{"formula": "(010) monoclinic In₄GaAs₃Sb₂ surface", "sg": "Cm", "case": "4.4 Å film", "xc": "DFT (PBEsol)", "surface energy σ [J/m²]": 0.41}
{"formula": "L12 Pt₃Sn", "case": "cadmium at the tin position, 1 in 8", "xc": "DFT (PBEsol)", "energy of substitution [eV]": 0.50}
{"formula": "monoclinic Fe₃Co₈Ni₂", "sg": "C2/m", "xc": "EAM (force field)", "Voigt–Reuss–Hill shear modulus [GPa]": 55.02, "Hill Young's modulus E_H [GPa]": 148.3, "polycrystalline Poisson's ratio ν (Hill average)": 0.348, "polycrystalline longitudinal elastic wave velocity v_l [km/s]": 5.231, "shear sound speed (polycrystalline) [km/s]": 2.525, "θ_D from the mean sound velocity [K]": 377.7}
{"formula": "Ag3AsS4", "sg": "Pmn21", "xc": "r2SCAN meta-GGA", "ΔH_f [eV/atom]": -0.17}
{"formula": "monoclinic Cu₂ZnGa₂Se₅", "sg": "Cm", "xc": "r2SCAN meta-GGA", "mean interatomic distance between selenium and its 4 nearest neighbouring atoms [Å]": 2.429}
{"formula": "tetragonal InGa₂AlSb₄", "sg": "I4̄2m", "xc": "r2SCAN meta-GGA", "unit-cell edge length a [Å]": 6.246, "lattice parameter c [Å]": 12.51}
{"formula": "HfTiS2Se2", "sg": "C2/m", "case": "P substituting for S, 1 in 12", "xc": "SG4", "calculated ε(lowest unoccupied) − ε(highest occupied) [eV]": 0.000}
{"formula": "(110) tetragonal LaSb surface", "sg": "P4/mmm", "case": "17.5 Å film", "xc": "r2SCAN meta-GGA", "remark": "doubtful", "work function Φ [eV]": 3.40}
{"formula": "tetragonal PtAu₅Ag₄", "sg": "P4/mmm", "case": "cadmium at the silver position (site 1 of 2), 1 in 16", "xc": "r2SCAN meta-GGA", "electronic density of states near the Fermi level (within about 0.4 eV) [states/eV per atom]": 0.340}
{"formula": "(100) α-V₂O₅ surface", "sg": "Pmmn", "case": "8.8 Å film", "measured": "V2O5 (Pmmn): electron affinity 6.46 eV", "xc": "SG4", "EA [eV]": 5.57}
{"formula": "hexagonal Ta₂CN", "sg": "P6̄m2", "case": "neutral carbon-on-nitrogen antisite defect, 32-atom cell", "xc": "DFT (PBEsol)", "electronic density of states near the Fermi level (within about 0.4 eV) [states/eV per atom]": 0.530}
{"formula": "monoclinic La₃Ru₂Zn₉", "sg": "C2/m", "case": "neutral oxygen interstitial defect, 28-atom cell, from the pure elements", "xc": "MACE-MPA-0 (machine-learned potential)", "defect formation energy [eV]": -3.63}
{"formula": "D03 Fe₃Ge", "case": "platinum at the iron position (next to 8 Fe), 8.33% Pt", "xc": "DFT (PBEsol)", "unit-cell edge length a [Å]": 5.698, "avg. dopant–NN distance (8 neighbors) [Å]": 2.513, "relative change in volume per atom [%]": 3.553}
{"formula": "orthorhombic B₄PN₃", "sg": "Imm2", "xc": "HSE06 hybrid DFT", "conduction-band effective mass [m₀]": 0.44}
{"formula": "tetragonal Zr₃Pd₂Zn", "sg": "P4mm", "case": "gold at the palladium position (13-fold site), 1 in 8", "xc": "r2SCAN+SOC", "electronic density of states near the Fermi level (within about 0.4 eV) [states/eV per atom]": 0.724}
{"formula": "L21 TaCo₂Al", "case": "mercury at the aluminum position, 1 in 8", "xc": "HSE06 hybrid DFT", "electronic density of states near the Fermi level (within about 0.4 eV) [states/eV per atom]": 0.273, "near-E_F spin polarization [%]": 20.96, "total spin magnetic moment of the cell [Bohr magnetons]": 15.43, "maximum site-projected spin moment [Bohr magnetons]": 1.340}
{"formula": "alpha-quartz GeO₂", "case": "platinum at the germanium position, 1 in 9", "measured": "undoped GeO2 (hexagonal, quartz type, P3121): band gap 6.6 eV", "xc": "r2SCAN0", "calculated largest eigenvalue gap in the neighborhood of the Fermi level [eV]": 3.263, "calculated ε(lowest unoccupied) − ε(highest occupied) [eV]": 3.263, "total spin magnetic moment of the cell [Bohr magnetons]": 2, "maximum site-projected spin moment [Bohr magnetons]": 0.838}
{"formula": "(110) tetragonal Ti₂VIr₃ surface", "sg": "P4/mmm", "case": "8.0 Å film", "xc": "BEEF-vdW", "remark": "doubtful: it includes the strain energy of another functional's geometry", "surface energy σ [J/m²]": 2.45}
{"formula": "(100) monoclinic Ti₈ZnSb₂ surface", "sg": "C2/m", "case": "13.5 Å film", "xc": "r2SCAN+rVV10", "work function Φ [eV]": 4.21}
{"formula": "triclinic Ti₇VC₂N₆", "sg": "P1", "xc": "HSE12s", "electronic density of states near the Fermi level (within about 0.4 eV) [states/eV per atom]": 0.326}
{"formula": "rhombohedral RbInBiH", "sg": "R3m", "case": "neutral bismuth vacancy defect, 32-atom cell, from the pure elements", "xc": "DFT (PBEsol)", "defect formation energy [eV]": 1.78}
{"formula": "orthorhombic HfTi₂O", "sg": "Cmmm", "xc": "SevenNet-l3i5 (machine-learned potential)", "ΔH_f [eV/atom]": -1.44}
{"formula": "D019 Fe₃Ga", "sg": "P6₃/mmc", "case": "magnesium at the iron position, 1 in 18", "xc": "HSE06 hybrid DFT", "electronic density of states near the Fermi level (within about 0.4 eV) [states/eV per atom]": 0.360, "near-E_F spin polarization [%]": -36.53, "total spin magnetic moment of the cell [Bohr magnetons]": 46.74, "maximum site-projected spin moment [Bohr magnetons]": 3.011}
{"formula": "monoclinic K₂PuCl₆", "sg": "C2/m", "xc": "r2SCAN meta-GGA", "remark": "doubtful: it includes the strain energy of another functional's geometry", "ΔH_f [eV/atom]": -2.19}